Simulation summary

Calculations on the gas-phase reaction SiH3(dmp) → SiH3 + dmp (dmp: 3-dimethylaminopropyl) with a collision-limit estimate on r²SCAN-D4//PBE0-D3(BJ) (remark: not checked against measurements) yield a log10 of the upper limit to the high-pressure-limit rate constant (s⁻¹) at 200 °C of -16.2, a log10 of the upper limit to the high-pressure-limit rate constant (s⁻¹) at 300 °C of -9.9 and a log10 of the upper limit to the high-pressure-limit rate constant (s⁻¹) at 400 °C of -5.5.
With a collision-limit estimate on PBE0-D3(BJ), we obtain for the gas-phase reaction CI3 → CI2 + I (remark: not checked against measurements) a log10 of the upper limit to the high-pressure-limit rate constant (s⁻¹) at 200 °C of -5.8, a log10 of the upper limit to the high-pressure-limit rate constant (s⁻¹) at 300 °C of -2.0 and a log10 of the upper limit to the high-pressure-limit rate constant (s⁻¹) at 400 °C of 0.7.
With a collision-limit estimate on r²SCAN-D4//PBE0-D3(BJ), we obtain for the gas-phase reaction MoF5 → MoF4 + F (remark: not checked against measurements) a log10 of the upper limit to the high-pressure-limit rate constant (s⁻¹) at 200 °C of -29.6, a log10 of the upper limit to the high-pressure-limit rate constant (s⁻¹) at 300 °C of -21.5 and a log10 of the upper limit to the high-pressure-limit rate constant (s⁻¹) at 400 °C of -15.8.
Calculations on the gas-phase reaction Ru(PhEt)(cod) → Ru(PhEt) + cod (PhEt: ethylbenzene, cod: 1,5-cyclooctadiene) with a collision-limit estimate on ωB97M-V//PBE0-D3(BJ) (remark: not checked against measurements; unsure, as CCSD(T) disagrees) yield a log10 of the upper limit to the high-pressure-limit rate constant (s⁻¹) at 200 °C of -16.8, a log10 of the upper limit to the high-pressure-limit rate constant (s⁻¹) at 300 °C of -10.1 and a log10 of the upper limit to the high-pressure-limit rate constant (s⁻¹) at 400 °C of -5.4.
Calculations on the gas-phase reaction As(nPr)3 → As(nPr)2 + nPr with a collision-limit estimate on CCSD(T)//PBE0-D3(BJ) (remark: not checked against measurements) yield a log10 of the upper limit to the high-pressure-limit rate constant (s⁻¹) at 200 °C of -8.7, a log10 of the upper limit to the high-pressure-limit rate constant (s⁻¹) at 300 °C of -3.5 and a log10 of the upper limit to the high-pressure-limit rate constant (s⁻¹) at 400 °C of 0.1.
Calculations on the gas-phase reaction Ge(SMe)4 → Ge(SMe)3 + SMe with a collision-limit estimate on r²SCAN-D4//PBE0-D3(BJ) (remark: not checked against measurements) yield a log10 of the upper limit to the high-pressure-limit rate constant (s⁻¹) at 200 °C of -11.2, a log10 of the upper limit to the high-pressure-limit rate constant (s⁻¹) at 300 °C of -5.8 and a log10 of the upper limit to the high-pressure-limit rate constant (s⁻¹) at 400 °C of -2.0.
With a collision-limit estimate on PBE0-D3(BJ), we obtain for the gas-phase reaction As(SiH3)3 → As(SiH3)2 + SiH3 (remark: not checked against measurements) a log10 of the upper limit to the high-pressure-limit rate constant (s⁻¹) at 200 °C of -12.0, a log10 of the upper limit to the high-pressure-limit rate constant (s⁻¹) at 300 °C of -6.6 and a log10 of the upper limit to the high-pressure-limit rate constant (s⁻¹) at 400 °C of -2.9.
With a collision-limit estimate on PBE0-D3(BJ), we obtain for the gas-phase reaction PH2(OiPr) → PH2 + OiPr (remark: not checked against measurements) a log10 of the upper limit to the high-pressure-limit rate constant (s⁻¹) at 200 °C of -16.4, a log10 of the upper limit to the high-pressure-limit rate constant (s⁻¹) at 300 °C of -10.3 and a log10 of the upper limit to the high-pressure-limit rate constant (s⁻¹) at 400 °C of -6.0.
With a collision-limit estimate on r²SCAN-D4//PBE0-D3(BJ), we obtain for the gas-phase reaction WCl5(PMe3) → WCl5 + PMe3 (remark: not checked against measurements; spin-orbit coupling is treated only roughly) a log10 of the upper limit to the high-pressure-limit rate constant (s⁻¹) at 200 °C of 2.6, a log10 of the upper limit to the high-pressure-limit rate constant (s⁻¹) at 300 °C of 5.3 and a log10 of the upper limit to the high-pressure-limit rate constant (s⁻¹) at 400 °C of 7.2.
With a collision-limit estimate on CCSD(T)//PBE0-D3(BJ), we obtain for the gas-phase reaction Ti(SMe)4 → Ti(SMe)3 + SMe (remark: not checked against measurements) a log10 of the upper limit to the high-pressure-limit rate constant (s⁻¹) at 200 °C of -14.6, a log10 of the upper limit to the high-pressure-limit rate constant (s⁻¹) at 300 °C of -8.8 and a log10 of the upper limit to the high-pressure-limit rate constant (s⁻¹) at 400 °C of -4.7.
With a collision-limit estimate on ωB97M-V//PBE0-D3(BJ), we obtain for the gas-phase reaction ZnMe(OiPr) → Zn(OiPr) + Me (remark: not checked against measurements) a log10 of the upper limit to the high-pressure-limit rate constant (s⁻¹) at 200 °C of -17.4, a log10 of the upper limit to the high-pressure-limit rate constant (s⁻¹) at 300 °C of -11.2 and a log10 of the upper limit to the high-pressure-limit rate constant (s⁻¹) at 400 °C of -6.9.
With a collision-limit estimate on ωB97M-V//PBE0-D3(BJ), we obtain for the gas-phase reaction HfCl3(OiPr) → HfCl2(OiPr) + Cl (remark: not checked against measurements) a log10 of the upper limit to the high-pressure-limit rate constant (s⁻¹) at 200 °C of -39.7, a log10 of the upper limit to the high-pressure-limit rate constant (s⁻¹) at 300 °C of -29.9 and a log10 of the upper limit to the high-pressure-limit rate constant (s⁻¹) at 400 °C of -22.9.
Calculations on the gas-phase reaction ReMe(CO)5 → ReMe(CO)4 + CO with a collision-limit estimate on CCSD(T)//PBE0-D3(BJ) (remark: not checked against measurements) yield a log10 of the upper limit to the high-pressure-limit rate constant (s⁻¹) at 200 °C of 1.9, a log10 of the upper limit to the high-pressure-limit rate constant (s⁻¹) at 300 °C of 4.8 and a log10 of the upper limit to the high-pressure-limit rate constant (s⁻¹) at 400 °C of 6.9.
Calculations on the gas-phase reaction HfF4(OMe2) → HfF4 + Me2O with a collision-limit estimate on ωB97M(2)//PBE0-D3(BJ) (remark: not checked against measurements) yield a log10 of the upper limit to the high-pressure-limit rate constant (s⁻¹) at 200 °C of 7.3, a log10 of the upper limit to the high-pressure-limit rate constant (s⁻¹) at 300 °C of 9.1 and a log10 of the upper limit to the high-pressure-limit rate constant (s⁻¹) at 400 °C of 10.3.
Calculations on the gas-phase reaction InMe2Ph → InMe2 + Ph with a collision-limit estimate on PBE0-D3(BJ) (remark: not checked against measurements) yield a log10 of the upper limit to the high-pressure-limit rate constant (s⁻¹) at 200 °C of -13.7, a log10 of the upper limit to the high-pressure-limit rate constant (s⁻¹) at 300 °C of -7.9 and a log10 of the upper limit to the high-pressure-limit rate constant (s⁻¹) at 400 °C of -3.9.
Calculations on the gas-phase reaction [NiCl2]2 → 2 NiCl2 with a collision-limit estimate on r²SCAN-D4//PBE0-D3(BJ) (remark: not checked against measurements; a ground state's spin is unsure) yield a log10 of the upper limit to the high-pressure-limit rate constant (s⁻¹) at 200 °C of 3.0, a log10 of the upper limit to the high-pressure-limit rate constant (s⁻¹) at 300 °C of 5.5 and a log10 of the upper limit to the high-pressure-limit rate constant (s⁻¹) at 400 °C of 7.2.
With a collision-limit estimate on r²SCAN-D4//PBE0-D3(BJ), we obtain for the gas-phase reaction SnMe → Sn + Me (remark: not checked against measurements; spin-orbit coupling is treated only roughly) a log10 of the upper limit to the high-pressure-limit rate constant (s⁻¹) at 200 °C of -6.3, a log10 of the upper limit to the high-pressure-limit rate constant (s⁻¹) at 300 °C of -2.6 and a log10 of the upper limit to the high-pressure-limit rate constant (s⁻¹) at 400 °C of 0.1.
Calculations on the gas-phase reaction SnH3(SiH3) → SnH2(SiH3) + H with a collision-limit estimate on r²SCAN-D4//PBE0-D3(BJ) (remark: not checked against measurements) yield a log10 of the upper limit to the high-pressure-limit rate constant (s⁻¹) at 200 °C of -15.8, a log10 of the upper limit to the high-pressure-limit rate constant (s⁻¹) at 300 °C of -10.0 and a log10 of the upper limit to the high-pressure-limit rate constant (s⁻¹) at 400 °C of -6.0.
With a collision-limit estimate on ωB97M(2)//PBE0-D3(BJ), we obtain for the gas-phase reaction SnMe(NH2)3 → Sn(NH2)3 + Me (remark: not checked against measurements) a log10 of the upper limit to the high-pressure-limit rate constant (s⁻¹) at 200 °C of -13.1, a log10 of the upper limit to the high-pressure-limit rate constant (s⁻¹) at 300 °C of -7.7 and a log10 of the upper limit to the high-pressure-limit rate constant (s⁻¹) at 400 °C of -3.9.
With a collision-limit estimate on ωB97M(2)//PBE0-D3(BJ), we obtain for the gas-phase reaction VOCl3 → VCl3 + O (remark: not checked against measurements) a log10 of the upper limit to the high-pressure-limit rate constant (s⁻¹) at 200 °C of -49.6, a log10 of the upper limit to the high-pressure-limit rate constant (s⁻¹) at 300 °C of -37.8 and a log10 of the upper limit to the high-pressure-limit rate constant (s⁻¹) at 400 °C of -29.5.
Calculations on the gas-phase reaction Ge(OH)4 → Ge(OH)3 + OH with a collision-limit estimate on PBE0-D3(BJ) (remark: not checked against measurements) yield a log10 of the upper limit to the high-pressure-limit rate constant (s⁻¹) at 200 °C of -27.8, a log10 of the upper limit to the high-pressure-limit rate constant (s⁻¹) at 300 °C of -19.7 and a log10 of the upper limit to the high-pressure-limit rate constant (s⁻¹) at 400 °C of -14.1.
Calculations on the gas-phase reaction [V(NH2)4]2 → 2 V(NH2)4 with a collision-limit estimate on ωB97M-V//PBE0-D3(BJ) (remark: not checked against measurements; spin-contaminated; a ground state's spin is unsure; at the collision or kT/h limit) yield a log10 of the upper limit to the high-pressure-limit rate constant (s⁻¹) at 300 °C of 13.1 and a log10 of the upper limit to the high-pressure-limit rate constant (s⁻¹) at 400 °C of 13.1.
With a collision-limit estimate on ωB97M-V//PBE0-D3(BJ), we obtain for the gas-phase reaction GaCl2(acac) → GaCl2 + acac (acac: acetylacetonato) (remark: not checked against measurements) a log10 of the upper limit to the high-pressure-limit rate constant (s⁻¹) at 200 °C of -26.5, a log10 of the upper limit to the high-pressure-limit rate constant (s⁻¹) at 300 °C of -18.2 and a log10 of the upper limit to the high-pressure-limit rate constant (s⁻¹) at 400 °C of -12.4.
Calculations on the gas-phase reaction Ti(NHEt)(NMe2)3 → Ti(NMe2)3 + NHEt with a collision-limit estimate on CCSD(T)//PBE0-D3(BJ) (remark: not checked against measurements) yield a log10 of the upper limit to the high-pressure-limit rate constant (s⁻¹) at 200 °C of -21.5, a log10 of the upper limit to the high-pressure-limit rate constant (s⁻¹) at 300 °C of -14.3 and a log10 of the upper limit to the high-pressure-limit rate constant (s⁻¹) at 400 °C of -9.3.
With a collision-limit estimate on CCSD(T)//PBE0-D3(BJ), we obtain for the gas-phase reaction CF3Cl → CF2Cl + F (remark: not checked against measurements) a log10 of the upper limit to the high-pressure-limit rate constant (s⁻¹) at 200 °C of -37.9, a log10 of the upper limit to the high-pressure-limit rate constant (s⁻¹) at 300 °C of -28.1 and a log10 of the upper limit to the high-pressure-limit rate constant (s⁻¹) at 400 °C of -21.2.
Calculations on the gas-phase reaction LaCl3(py) → LaCl3 + pyridine (py: pyridine) with a collision-limit estimate on CCSD(T)//PBE0-D3(BJ) (remark: not checked against measurements) yield a log10 of the upper limit to the high-pressure-limit rate constant (s⁻¹) at 200 °C of 3.0, a log10 of the upper limit to the high-pressure-limit rate constant (s⁻¹) at 300 °C of 5.7 and a log10 of the upper limit to the high-pressure-limit rate constant (s⁻¹) at 400 °C of 7.6.
With a collision-limit estimate on ωB97M(2)//PBE0-D3(BJ), we obtain for the gas-phase reaction Nb(vinyl)Cl4 → NbCl4 + vinyl (remark: not checked against measurements) a log10 of the upper limit to the high-pressure-limit rate constant (s⁻¹) at 200 °C of -3.5, a log10 of the upper limit to the high-pressure-limit rate constant (s⁻¹) at 300 °C of 0.4 and a log10 of the upper limit to the high-pressure-limit rate constant (s⁻¹) at 400 °C of 3.1.
With a collision-limit estimate on PBE0-D3(BJ), we obtain for the gas-phase reaction Ge(SiMe3)4 → Ge(SiMe3)3 + SiMe3 (remark: not checked against measurements) a log10 of the upper limit to the high-pressure-limit rate constant (s⁻¹) at 200 °C of -11.9, a log10 of the upper limit to the high-pressure-limit rate constant (s⁻¹) at 300 °C of -6.1 and a log10 of the upper limit to the high-pressure-limit rate constant (s⁻¹) at 400 °C of -2.0.
With a collision-limit estimate on PBE0-D3(BJ), we obtain for the gas-phase reaction InMe(OH)2 → In(OH)2 + Me (remark: not checked against measurements) a log10 of the upper limit to the high-pressure-limit rate constant (s⁻¹) at 200 °C of -10.1, a log10 of the upper limit to the high-pressure-limit rate constant (s⁻¹) at 300 °C of -5.2 and a log10 of the upper limit to the high-pressure-limit rate constant (s⁻¹) at 400 °C of -1.8.
Calculations on the gas-phase reaction MoI3 → MoI2 + I with a collision-limit estimate on CCSD(T)//PBE0-D3(BJ) (remark: not checked against measurements) yield a log10 of the upper limit to the high-pressure-limit rate constant (s⁻¹) at 200 °C of -10.9, a log10 of the upper limit to the high-pressure-limit rate constant (s⁻¹) at 300 °C of -6.0 and a log10 of the upper limit to the high-pressure-limit rate constant (s⁻¹) at 400 °C of -2.6.
Calculations on the gas-phase reaction Cu(acac)(CO) → Cu(acac) + CO (acac: acetylacetonato) with a collision-limit estimate on ωB97M-V//PBE0-D3(BJ) (remark: not checked against measurements) yield a log10 of the upper limit to the high-pressure-limit rate constant (s⁻¹) at 200 °C of 2.7, a log10 of the upper limit to the high-pressure-limit rate constant (s⁻¹) at 300 °C of 5.3 and a log10 of the upper limit to the high-pressure-limit rate constant (s⁻¹) at 400 °C of 7.1.
Calculations on the gas-phase reaction CoCl2(SMe2) → CoCl2 + Me2S with a collision-limit estimate on r²SCAN-D4//PBE0-D3(BJ) (remark: not checked against measurements) yield a log10 of the upper limit to the high-pressure-limit rate constant (s⁻¹) at 200 °C of 5.5, a log10 of the upper limit to the high-pressure-limit rate constant (s⁻¹) at 300 °C of 7.4 and a log10 of the upper limit to the high-pressure-limit rate constant (s⁻¹) at 400 °C of 8.8.